* ZnMg₃O₄ [Pm-3m]: DFT (r2SCAN) mean phonon frequency (Mg) 341 cm-1, mean phonon frequency (Zn) 189 cm-1, mean phonon frequency (O) 429 cm-1